1. rhombohedral SnInBr3 (R3c), Pb(In), 1 in 6: PBEsol energy of substitution 0.86 eV
2. trigonal PbCs2F6 (P-3m1): PET-MAD-S 1.6 (machine-learned potential) (remark: without LO-TO splitting) maximum zone-center phonon frequency (no LO-TO splitting) 502 cm-1
3. trigonal Ga2BP3 (P3m1), V(Ga) (q = 0) (site 4 of 4), 48-atom cell, from the pure elements: SCAN (remark: doubtful: it includes the strain energy of another functional's geometry) formation enthalpy 3.34 eV
4. monoclinic MoTa4Se10 (Cm), Sb(Ta) (site 3 of 4), 1 in 12: r2SCAN+D3(BJ) (remark: doubtful: a label or description may not fit the structure that was computed) mean distance between the dopant and its 6 nearest neighbours 2.802 Å
5. rhombohedral RuTiO3 (R-3), V(Ru) (q = 0), 40-atom cell, from the pure elements: r2SCAN+D3(BJ)-ATM formation enthalpy -1.22 eV
6. trigonal Al3Ga3P5Sb (P3m1), V(P) (q = 0) (site 1 of 5), 36-atom cell, from the pure elements: r²SCAN formation enthalpy 4.48 eV
7. Nb8Au (I4/mmm), (101) surface, 9.5 Å film: HSE06 (remark: doubtful: it includes the strain energy of another functional's geometry) surface energy σ 2.53 J m-2
8. rhombohedral Pt3Sc2Mg2 (R-3m), Pt(Sc) (q = 0), 49-atom cell: PBEsol density of states N(E) averaged over approximately E_F ± 0.4 eV 0.455 states/eV per atom
9. triclinic TiKPSe5 (P-1), P(Se) (q = 0) (site 4 of 4), 32-atom cell, from the pure elements: MACE-MPA-0 (machine-learned potential) formation enthalpy 1.16 eV
10. tetragonal GaBa3O5 (I4/mcm), N(O) (14-fold site), 1 in 20: HSEsol density of states N(E) averaged over approximately E_F ± 0.4 eV 0.678 states/eV per atom
11. tetragonal InAu5Ca4 (P4/mmm), (110) facet, 5.0 Å film: PET-MAD-S 1.6 (machine-learned potential) surface energy σ 0.63 J m-2
12. monoclinic Li3NaCs2As2 (Pm), K(Na), 1 in 4: mBEEF (remark: doubtful: it includes the strain energy of another functional's geometry) energy of substitution 0.54 eV
13. orthorhombic ZrIBr2 (Amm2), Te(I), 1 in 8: MS1 (remark: doubtful: it includes the strain energy of another functional's geometry) energy of substitution 0.38 eV
14. monoclinic PdSiS3 (C2/m), Au(Pd), 1 in 6: HSE06 calculated widest band gap in the vicinity of the Fermi level 1.015 eV, calculated ε(lowest unoccupied) − ε(highest occupied) 0.821 eV, cell spin magnetic moment 1 μB, maximum local spin moment 0.341 μB
15. orthorhombic ordered Sn0.625Ge0.375O (Pmm2): HSE06 calculated band-gap energy 0.68 eV
16. HfMoSi (Pnma), neutral Si vacancy, 24-atom cell: r²SCAN density of states N(E) averaged over approximately E_F ± 0.4 eV 0.474 states/eV per atom
17. orthorhombic copper metagermanate (Pmma), As(O) (3-fold site), 1 in 18: r2SCAN+rVV10 (remark: not the ground state; doubtful: the moment doesn't fit the electron count, so bands are partly filled on this k-mesh) cell spin magnetic moment 4.517 μB, maximum local spin moment 0.718 μB
18. tetragonal Ga5Fe (I4/mcm), Co(Fe), 1 in 8: PBEsol+DMFT largest long-lived d-shell local moment in the paramagnetic state 0.712 μB, largest equal-time local magnetic moment of any d shell 1.817 μB
19. ilmenite-type ZnSnO3 (R-3), Re substituting for Zn, 1 in 8: r2SCAN+D3(BJ)-ATM energy of substitution 3.66 eV
20. tetragonal AgPd4Ca5 (P4/mmm), (110) facet, 7.4 Å film: r2SCAN+SOC (remark: doubtful: it includes the strain energy of another functional's geometry) surface energy σ 0.79 J m-2
21. hexagonal Sn5Cr6NbGe (P-6m2): r²SCAN V/N 16.2 Å3/atom
22. Pd3Ni3Ag2AuIn6 (R3): PET-OMat-S (machine-learned potential) formation enthalpy -0.23 eV/atom
23. 2H-barium nickel trioxide, Sc(Ba), 1 in 6: HSE06 calculated widest band gap in the vicinity of the Fermi level 3.013 eV, calculated ε(lowest unoccupied) − ε(highest occupied) 3.013 eV, cell spin magnetic moment 1 μB, maximum local spin moment 0.888 μB
24. zeta′-SnAu5, Fe(Sn), 1 in 4: HSE12 near-E_F spin polarization 4.26 %, maximum local spin moment 3.747 μB
25. CsAc2F7 (Cmmm): PET-MAD-S 1.6 (machine-learned potential) V/N 23.0 Å3/atom
26. tetragonal InV2 (I4/mmm): PET-OMAD-S (machine-learned potential) minimum optical phonon frequency ω_min at the Γ point (imaginary modes negative) 158.0 cm-1
27. KMgTlSiTe4 (I222), Br substituting for Te, 1 in 16: HSE06 energy of substitution -0.01 eV
28. tetragonal Mg3BN3 (magnesium boronitride) (P4/mmm), (110) facet, 4.4 Å film: mTASK calculated band-gap energy 3.00 eV
29. triclinic Al6PAsSb4 (P1), Se(P), 1 in 4: vdW-DF3-opt1 calculated widest band gap in the vicinity of the Fermi level 0.719 eV, calculated ε(lowest unoccupied) − ε(highest occupied) 0.000 eV
30. Sr2Ag3AlSn4 (P-4m2), neutral Al-on-Sn antisite (site 3 of 3), 30-atom cell, from the pure elements: r2SCAN+rVV10+SOC (remark: doubtful: it includes the strain energy of another functional's geometry) formation enthalpy 0.48 eV
31. HfVAu4 (P4/mmm): PBEsol net spin moment 0.26 Bohr magnetons per atom
32. monoclinic Rb2HOBr (P21/m), (010) facet, 8.8 Å film: LDA IP 4.93 eV